DFT results

Crystal; Symmetry; System; Functional; Remark; Result
MgZr2Pt4Zn; #166; -; r2SCAN meta-GGA; -; D(E) averaged from about 0.2 eV below to about 0.2 eV above EF 0.492 states/eV per atom
VSb2S6; #146; -; PBEsol+SOC; -; D(E) averaged from about 0.2 eV below to about 0.2 eV above EF 0.388 states/eV per atom
Ag2Cd2InGa; #6; +3.6% biaxial strain in the (001) plane; DFT (PBEsol); -; "D(E) averaged from about 0.2 eV below to about 0.2 eV above EF 0.342 states/eV per atom; energy relative to the unstrained structure 13.39 meV/atom; mean biaxial stress (tension positive) 2.818 GPa"
HfTiPd2Ge4; #99; -; r2SCAN meta-GGA; -; "D(E) averaged from about 0.2 eV below to about 0.2 eV above EF 0.578 states/eV per atom; VRH shear modulus G 67.37 GPa; Young's modulus E in the Hill approximation 172.2 GPa; elastic constant C11 205.0 GPa; elastic constant C12 109.1 GPa; elastic constant C13 86.22 GPa"
Hf2ZrN; #65; -; r2SCAN meta-GGA; -; "D(E) averaged from about 0.2 eV below to about 0.2 eV above EF 0.420 states/eV per atom; average electron speed at the Fermi level 4.301 10⁵ m/s"
Mn6O; #162; -0.75% uniaxial strain along [11-20]; DFT (PBEsol); -; "D(E) averaged from about 0.2 eV below to about 0.2 eV above EF 1.151 states/eV per atom; energy relative to the unstrained structure 0.519 meV/atom; uniaxial stress σ (positive in tension) -2.092 GPa"
Bi2Te3-type In2Te3; R-3m; +0.75% uniaxial strain along [11-20]; rVV10; -; "D(E) averaged from about 0.2 eV below to about 0.2 eV above EF 0.313 states/eV per atom; energy relative to the unstrained structure 0.276 meV/atom; uniaxial stress σ (positive in tension) 0.352 GPa"
BaCuF6; #166; -; MS-PBEl; -; "D(E) averaged from about 0.2 eV below to about 0.2 eV above EF 0.468 states/eV per atom; spin polarization near the Fermi level 99.98 %; maximum local spin moment 0.605 μB"
Ta7Mo; #123; -; DFT (PBEsol); -; D(E) averaged from about 0.2 eV below to about 0.2 eV above EF 1.202 states/eV per atom
LaSc2Si4; #71; -; rSCAN; -; D(E) averaged from about 0.2 eV below to about 0.2 eV above EF 0.418 states/eV per atom
Mn5Pt; P-62m; on the lattice of Mn5Ni; OFR2; -; D(E) averaged from about 0.2 eV below to about 0.2 eV above EF 1.120 states/eV per atom
Ni4Cu3Zn; I4/mmm; -; DFT-LDA; doubtful: the average over energy may be far from the value at the Fermi level itself, and can even change the other way; D(E) averaged from about 0.2 eV below to about 0.2 eV above EF 1.210 states/eV per atom